Simulation summary

Within rev-vdW-DF2, lithium barium actinium nitride (Li2Ba2AcN3) [P3m1, no. 156] is found to have a net spin moment of 0.00 μB/atom.
ordered In0.5Al0.5F3 [P21/c, no. 14] was studied in r2SCAN, where its net spin moment equals 0.00 μB/atom.
Within r2SCAN+D4, (P3N3Br6)(Br2) [P1, no. 1] is found to have a net spin moment of 0.00 μB/atom.
Within r2SCAN, cesium silver cobalt oxide (Cs3AgCoO4) [Immm, no. 71] is found to have a net spin moment of 0.00 μB/atom.
tantalum technetium telluride (TaTcTe4) [Pc, no. 7] was studied in r2SCAN+rVV10, where its net spin moment equals 0.00 μB/atom.
Within r2SCAN, PbSnO3 [P-31m] is found to have a net spin moment of 0.00 μB/atom.
Sr2Ni3Sb2O12 [C2/m] was studied in r2SCAN, where its net spin moment equals 0.00 μB/atom.
Within HSE06, rubidium lead oxide (Rb2PbO3) [Cmc21, no. 36] is found to have a net spin moment of 0.00 μB/atom.